Crystal	Space group	Method	Calculated smallest direct gap [eV]	Calculated fundamental gap including spin–orbit effects [eV]	Calculated minimum vertical band gap in the presence of SOC [eV]
KTe2F9	P-1	HSE06 hybrid DFT	6.18	6.06	6.08